Al (space group Fm-3m) was studied in DFT (PBE) (remark: doubtful), where its density of states within about 0.4 eV of the Fermi energy equals 0.375 states/eV per atom.
The In(Al) defect (next to 6 Al and 6 Ti) in TiNbAlC (space group P-6m2, hexagonal) (+0.5% (0001) epitaxial strain, dopant fraction 1/8) was studied in DFT (PBEsol), where its density of states within about 0.4 eV of the Fermi energy equals 0.348 states/eV per atom.
The neutral Co(i) defect in Co3NiSi8 (space group Cmmm, orthorhombic) (supercell size: 24 atoms) was studied in DFT (PBEsol), where its density of states within about 0.4 eV of the Fermi energy equals 0.278 states/eV per atom.
parkerite-type Rh3Bi2S2 was studied in DFT (PBE), where its density of states within about 0.4 eV of the Fermi energy equals 0.503 states/eV per atom.
The neutral As(Sb) defect in CuPt-type GaAs0.5Sb0.5 (supercell size: 28 atoms) was studied in PBE+D3 (remark: doubtful), where its density of states within about 0.4 eV of the Fermi energy equals 0.031 states/eV per atom.
C substituting for B (site 1 of 4) in Fe3NiB4 (space group Pm) (12.5% C) was studied in DFT (PBEsol), where its density of states within about 0.4 eV of the Fermi energy equals 0.652 states/eV per atom, its spin polarization around the Fermi energy equals -40.83 %, its M_tot per cell equals 3.885 Bohr magnetons and its max. atomic spin moment m_s equals 0.915 Bohr magnetons.
Within PBE+D3(BJ), the neutral V(S) defect (site 2 of 4) in NbW3S8 (space group Pmm2, orthorhombic) (supercell size: 24 atoms) is found to have a density of states within about 0.4 eV of the Fermi energy of 0.202 states/eV per atom.
Within DFT (PBEsol), ZrTiN2 (space group R-3m) is found to have a density of states within about 0.4 eV of the Fermi energy of 0.393 states/eV per atom.
The neutral V(Y) defect (3-fold site) in Y2Sc2Si3 (space group P-6m2, hexagonal) (supercell size: 28 atoms) was studied in DFT (PBEsol), where its density of states within about 0.4 eV of the Fermi energy equals 0.599 states/eV per atom.
Within r²SCAN+rVV10, ThNi2B2C (space group I4/mmm, tetragonal) is found to have a density of states within about 0.4 eV of the Fermi energy of 0.491 states/eV per atom.
The Bi(Te) defect (site 3 of 4) in ordered W0.5Mo0.5Te2 (space group P21/m, monoclinic) (1 in every 16 substituted) was studied in PBE+D3(BJ), where its density of states within about 0.4 eV of the Fermi energy equals 0.366 states/eV per atom.
Al substituting for Ni (next to 3 Au, 1 Cu, 6 Ni and 4 Sn) in Ni4AuCuSn2 (space group R-3m) (1 in 16) was studied in DFT (PBEsol), where its density of states within about 0.4 eV of the Fermi energy equals 0.498 states/eV per atom.
The neutral Si(i) defect in Zr2CSi (space group Pmc21, orthorhombic) (supercell size: 32 atoms) was studied in DFT (r2SCAN), where its density of states within about 0.4 eV of the Fermi energy equals 0.349 states/eV per atom.
Within DFT (PBEsol), PtPdGe2(100) (space group Pmn21, orthorhombic) (5.5 Å thick film) is found to have a density of states within about 0.4 eV of the Fermi energy of 0.483 states/eV per atom.
The neutral Cu(In) defect (4-fold site) in CuIn5Se8 (space group F-43m, cubic) (supercell size: 28 atoms) was studied in DFT (r2SCAN), where its density of states within about 0.4 eV of the Fermi energy equals 0.497 states/eV per atom.
Within DFT (PBE), a neutral Pt vacancy in a sheet of HfPtSe2Te2 (36-atom cell) (remark: doubtful) is found to have a density of states within about 0.4 eV of the Fermi energy of 0.265 states/eV per atom.